Q: What does HSE06 give for a V_O–2H complex near the o-Hf₀.₅Zr₀.₅O₂(100)/a-SiO₂ interface (1.9 Å into the amorphous SiO2 from interface 1) (remark: one site in one model; the passivant doesn't stay bonded at the defect; this method missed its lab check)?
A: The isotropic Zr-91 hyperfine coupling constant of the atom with the largest spin density, charge state -1 is 83.0 MHz.